α-Bi2SeO5 in Aem2
functional: optB88-vdW
effective mass of electrons: 0.62 m_0

YTaO4 in P21, +2% biaxial strain in the (001) plane
functional: GGA-PBEsol
effective mass of electrons: 1.32 m_0

trigonal SbBN2 in P-3m1
functional: r2SCAN+rVV10
effective mass of electrons: 0.53 m_0

PdPtSe2S2, 2D sheet, +1.6% in-plane biaxial strain
functional: GGA-PBE
effective mass of electrons: 0.70 m_0

BrF3 in Cmc21, +1% uniaxial strain along [001]
functional: DFT-LDA
effective mass of electrons: 1.40 m_0

h-BN in P63/mmc
functional: GGA-PBE
effective mass of electrons: 0.52 m_0

tetragonal AlIn5P6 in P-4m2, P = 1.5 GPa
functional: vdW-DF
remark: doubtful: the result may owe much to the strain of another method's geometry
effective mass of electrons: 0.11 m_0

GaScO3 in R-3c
functional: GGA-PBE
effective mass of electrons: 0.40 m_0

hexagonal Ti3Si3N8 in P-6
functional: GGA-PBEsol
effective mass of electrons: 1.15 m_0

WMoO4 in P-6m2, -3% biaxial strain in the (0001) plane
functional: PBE+D3(BJ)
effective mass of electrons: 0.69 m_0

monoclinic MoWS2Se2 in Pm, ε_biax = -1.5% in the (001) plane
functional: DFT-LDA
remark: doubtful
effective mass of electrons: 0.49 m_0

alpha-CaF2
functional: GGA-PBEsol
effective mass of electrons: 0.54 m_0